First-principles data

| compound | symmetry | functional | remark | m$_h$* (harmonic average over directions) [mₑ] |
|---|---|---|---|---|
| CsRbGeF$_4$Br$_2$ | I$\bar{4}$m2 | HSE12s | doubtful | 2.857 |